DFT results

w-AlN, Sr-on-Al substitution (SrAl), charge +2, spin 3/2, about Cs symmetry, nucleus: N with 3 Al at 1.90 to 1.94 Å and 1 Sr at 2.30 Å, with the most spin, mean of 3 alike | DD-PBE0 on HSE06 geometries (remark: the ground state is unsure) | ¹⁴N isotropic hyperfine coupling constant 7.79 MHz | nitrogen-14 anisotropic hyperfine parameter (A∥ − a)/2 11.8 MHz | ¹⁴N nuclear quadrupole coupling constant 5.03 MHz | net unpaired spin inside the atomic Voronoi polyhedron 0.748 electrons